Calculated properties

Q: What does HSE06 give for Sn₃PbS₈ (space group R3̄, no. 148) (remark: doubtful: the cell and its end members may not have kept one structure)?
A: The energy of mixing from PbS2 and SnS2 in the Pa-3 structure is -0.094 meV/atom.